Simulation summary

Q: What does r2SCAN give for PdAs2 (C2/c, monoclinic)?
A: The theoretical direct band gap is 0.65 eV.

Task: estimate the HSE06 result for Pb2InTaO6 (R3, rhombohedral).
Answer: theoretical direct band gap 4.05 eV, bandgap calculated with spin–orbit coupling (SOC) 3.80 eV, density ρ 9.62 g cm⁻³ and energy above the convex hull of competing phases 46 meV per atom